First-principles data

[SOGGA] GeO2(001) surface (space group C2/m), 10.6 Å thick film: theoretical minimum vertical band gap = 2.776 eV [observed: bulk GeO2 (rutile, P42/mnm): band gap = 4.68 eV]
[vdW-DF-cx] InCuCoNb (space group F-43m) (remark: doubtful: the gap is so narrow that the bands may be crossed or inverted): theoretical band gap = 0.1 eV
[MACE-MPA-0 (machine-learned potential)] Zr2TaSe5Te (space group Cm) (remark: doubtful: it includes the strain energy of another functional's geometry): formation energy per atom = -1.1 eV per atom
[DFT-r2SCAN] V2Se3(010) surface (space group Cm), 15.5 Å thick film: electronic density of states near the Fermi level (within about 0.2 eV) = 0.266 states/eV per atom, degree of spin polarisation around EF = 99.90 %, maximum spin magnetic moment on a single atom = 2.190 μB